First-principles data

compound	system	theory	remark	result
amorphous Si3N4 with 4.3 NH2 and 4.3 NH per nm²	reaction N-H* + HfI4 → N-HfI3* + HI at a full inhibitor layer of acetic acid (bound by AcOH + NH2* → C2H3O2* + NH3; 4.3 per nm²), less one molecule per cell,, 1.16 nm² cell, gas at 10 Pa	transition-state theory on optB88-vdW//r2SCAN+rVV10	not checked against measurements; its edge-sharing tetrahedra may be unusually reactive; one patch of a glass that a learned potential made; the slab has a lower form; with estimated vibrations	log10 of the net rate per site in s⁻¹ at 150 °C, for this reaction in the absence of competing ones -6.0; log10 of the net rate per site in s⁻¹ at 250 °C, for this reaction in the absence of competing ones -2.3; log10 of the net rate per site in s⁻¹ at 350 °C, for this reaction in the absence of competing ones -0.3
aqueous speciation reaction [WO$_2$(OH)$_2$(H$_2$O)$_2$] + H$_3$PO$_4$ = [WO$_2$(H$_2$PO$_4$)(OH)(H$_2$O)$_2$] + H$_2$O	ligand, in any protonation state: phosphate	ωB97M-V/SMD//B3LYP-D4 with no outer waters	not checked against measurements, and ωB97M-V/SMD's mean absolute error on binding constants is 8.1 log units	logarithm of the equilibrium constant (log_10 K) at 25 °C 2.8; ΔG°_rxn(25 °C) -15.9 kJ mol⁻¹
N diffusion into the Si-terminated TaSi$_2$(10$\bar{1}$2) surface	nitrogen coverage 1.0 nm⁻², from the most favorable site on the surface to the most favorable one at most 2.15 Å beneath it	BEEF-vdW on rescaled rev-vdW-DF2 geometries	not checked against measurements	overall ΔE‡ (no ZPE correction) 2.24 eV
pristine Ru(0001)	tricarbonyl(trimethylenemethane)ruthenium adsorbed on a full inhibitor layer of trimethylamine (bound by NMe3 → C3H8N* + ½ H2; 3.2 per nm²), surface cell area 1.57 nm²	r2SCAN+rVV10	not checked against measurements; it binds more strongly between the inhibitors	adsorption energy for molecular (undissociated) adsorption, negative if favourable -0.69 eV
amorphous form of InGaZnO$_4$	O atom (neighbours Ga at 1.90 Å (which has 3 O), Ga at 1.94 Å (4 O), Zn at 2.12 Å (3 O), In at 2.27 Å (6 O); 2.58 Å from the defect) at an O vacancy holding two H (charge 0; as two H on metals; the missing O was bonded to 2 Ga and 1 Zn; nearest metals Ga at 1.7 Å, Ga at 1.9 Å, Zn at 2.0 Å, Zn at 3.8 Å and In at 3.9 Å)	r2SCAN	such values missed their lab check; a learned potential made the glass	electric quadrupole coupling constant C_Q of the O-17 nucleus 4.11 MHz; electric field gradient asymmetry parameter 0.82
Ti at the Σ3 (111)[1$\bar{1}$0] STGB in bcc Mo	replacing Mo, 1.45 solute atoms per nm²	LAK + Landauer transport	the same calculation in r2SCAN missed its lab check on pure metals' clean boundaries; the solute hardly binds there; the solute's site lies off the boundary plane; may not be converged	additional specific resistance due to the solute 0 fΩ m²; areal resistance 0.807 fΩ m²; mean probability of electron backscattering at the interface 48.4 %; Landauer–Büttiker conductance per unit area 0.5996 ×10¹⁵ S/m²
the gas-phase dissociation RhCp(C2Me2)⁺ → Rh(C2Me2) + Cp⁺	C2Me2: 2-butyne	ωB97M-V//ωB97X-D3(BJ)	not checked against measurements	dissociation energy at 0 K 5.10 eV
gas-phase reaction CoCl2(tmeda) + HF → CoFCl(tmeda) + HCl	tmeda: tetramethylethylenediamine	PBE0-D3(BJ)	not checked against measurements; the saddle lies below the separated products; the barrier from the reactants' complex may be much higher	one-step barrier height in enthalpy at 298 K with respect to the free reactants 7.5 kJ mol⁻¹; S(TS) − ΣS(separated reactants) at 298 K and 1 bar, one step -150 J/(mol K)
near-interfacial V_O in an amorphous HfO$_2$/In$_3$GaZn$_2$O$_8$ bilayer, both layers amorphous	1.2 Å into the amorphous In3GaZn2O8 from interface 1, total charge 0, reaction: the O vacancy + H2 → 2 H on its cations	HSE06	one path at one site in one model; not checked against measurements	E$_{TS}$ − E$_{IS}$ 1.08 eV; E$_a$,rev 1.53 eV; E$_{FS}$ − E$_{IS}$ -0.45 eV
reaction Ti(N(CH3)2)2(NH3)* → Ti(N(CH3)2)(NH3)* + N(CH3)2* on N/Ti-terminated TiN(100)	-	r2SCAN+rVV10//rev-vdW-DF2	the same calculation in rev-vdW-DF2 missed its lab check; a lower path, on which other bonds change too, may exist	intrinsic activation energy of the surface step, from the adsorbed reactant 1.78 eV
Ge(100)-(2×1) slab fully Cl-capped at the dimers, one Cl per dimer atom	etch step Cl2(g) → Cl (on its neighbour Ge) + Cl (on the site's own Ge), with the surface's Ge-Ge (the named bond) parted (the first reaction of Cl2 near the Ge-Ge back bond of (*Ge)2GeCl2; once the site has reacted with 1 Cl2), 1.28 nm² supercell	HSE06-D3(BJ)//r2SCAN+rVV10 with a ωB97M-V cluster correction	r2SCAN+rVV10 missed its lab check on barriers; another bond may react more easily; includes the strain of a crowded layer	reaction barrier with respect to the adsorbed reactant 0.87 eV; transition-state energy vs. reactants at infinite separation 0.65 eV; reverse reaction barrier 2.83 eV; overall barrier (largest rise from any state to a later one) 0.87 eV
amorphous 2:3:1 indium-gallium-zinc oxide	O atom (neighbours Zn at 1.97 Å (which has 4 O), In at 2.10 Å (5 O), In at 2.29 Å (7 O), In at 2.34 Å (6 O); 2.83 Å from the defect) at interstitial H (charge -1; as H on metal; nearest metals Ga at 1.6 Å, In at 2.2 Å, Ga at 3.0 Å, Zn at 3.0 Å and Ga at 3.3 Å)	HSE06 on r2SCAN geometries	such values missed their lab check; a learned potential made the glass; usually not the lowest form at this charge; includes a lasting rearrangement of the glass	electric quadrupole coupling constant C_Q of the O-17 nucleus 3.97 MHz; electric field gradient asymmetry parameter 0.27
amorphous In-Ga oxide (In:Ga = 1:1)	O atom (bonded to 2 In and 2 Ga; 3.55 Å from the defect) at interstitial H (charge +1; as a hydroxyl; nearest metals In at 2.6 Å, In at 2.7 Å, Ga at 2.8 Å, In at 2.8 Å and Ga at 2.9 Å)	HSE06 on r2SCAN geometries	such values missed their lab check; a learned potential made the glass	electric quadrupole coupling constant C_Q of the O-17 nucleus 3.02 MHz
Al$_{0.75}$Sc$_{0.25}$N:Y (2.08 cat%), layered hexagonal structure with the layers fixed flat	zero stress, one Al$_{35}$Sc$_{12}$YN$_{48}$ special quasirandom structure (SQS)	PBEsol	not checked against measurements	total energy difference with respect to the wurtzite phase 79.8 meV per formula unit
hexagonal SiC (4H, P6₃mc) with 3.0×10²¹ In atoms/cm³ occupying 6.25% of the C positions	ordered array of neutral impurities on hexagonal (h) sites, 4 nearest-neighbor Si, pure host's r2SCAN lattice, local symmetry 3m, spin-orbit coupling neglected	HSE06 on r2SCAN geometries	not checked against measurements; another form is close in energy, and other methods may prefer it	computed mean energy of the second-lowest minority-spin impurity band in the gap (above the valence band edge) 1.99 eV; computed bottom of the second-lowest minority-spin impurity band in the gap (above the valence band edge) 1.51 eV; computed top of the second-lowest minority-spin impurity band in the gap (above the valence band edge) 2.35 eV; filling of the second-lowest minority-spin impurity band in the gap 100 %; share on In of the second-lowest minority-spin impurity band in the gap 33 %; site-projected weight on the neighbors of In (second in-gap impurity band from the bottom, minority spin) 26 %
isolated neutral Si–Fe diatomic system	lowest-energy electronic state found	scalar-relativistic r2SCAN	-	E(HOMO) at a distance of 1.1 Å -3.12 eV; E(HOMO) at a distance of 1.2 Å -3.88 eV; E(HOMO) at a distance of 1.3 Å -4.15 eV; E(HOMO) at a distance of 1.4 Å -3.96 eV; E(HOMO) at a distance of 1.5 Å -3.83 eV; E(HOMO) at a distance of 1.6 Å -3.88 eV